Simulation summary

PBEsol ΔSCF on r2SCAN+rVV10 geometries run on fluorinated bixbyite Y2O3(111), with 3.1 bridging F per nm², surface Y atom (bonded to 5 O, and to S of the adsorbate; 1.4 Å below the adsorbate-free surface's top heavy atom; one of 3 alike) beside reacted EtSH (split into C2H5S (on Y) and H (on O)), coverage 0.52 per nm² (remark: its lab check passed, but had no case like this; its calibration, in a metal, may not carry over; other products may be lower; less sure for a transition metal in a compound) finished: core-level Y 3d5/2 binding energy (from the vacuum level of the adsorbate-free surface, calibrated to one measured line) = 161.16 eV